Simulation summary

crystal & space group & case & theory & remark & result \\
\hline
barium tantalum oxide (BaTa5O8) & P4/m, no. 83 & neutral O vacancy (site 2 of 2), 28-atom cell, from the pure elements & r2SCAN & - & formation energy 6.1 eV \\
cesium rubidium zinc phosphide (CsRbZn2P2) & P-3m1, no. 164 & (11-20) face, 6.1 Å film & HISS & - & ionization energy 4.0 eV \\
Y3Au3Ag3In2Ga & Imm2, no. 44 & - & WC & doubtful: it includes the strain energy of another functional's geometry & formation energy -0.6 eV/atom \\
strontium zinc antimonide (SrZnSb2) & I4/mmm, no. 139 & - & PET-OMat-S (machine-learned potential) & - & lowest optical phonon at the zone centre (negative if imaginary) -85.16 cm⁻¹ \\
CaSe2O5 (0 0 1) & C2/c, no. 15 & 10.7 Å film & HISS & - & calculated smallest direct gap 5.621 eV \\
intermetallic Fe3Co3Ni (1 1 0) & I4mm, no. 107 & 3.5 Å film & PET-OMat-S (machine-learned potential) & - & surface energy 2.5 J/m2 \\
yttrium zinc manganese oxide (Y2ZnMnO6) & C2/m, no. 12 & neutral O self-interstitial, 40-atom cell & PBEsol & - & net spin moment of the cell 14 μB; largest spin moment on one atom 2.488 μB \\
intermetallic Ir5Co9 & P3m1, no. 156 & Ir-site Au (site 3 of 5), 6.67% Au & PBEsol & - & lattice constant a 2.617 Å; lattice constant c 28.52 Å; mean distance from the doped site to its 12 nearest neighbours 2.633 Å; change in volume per atom 0.674 % \\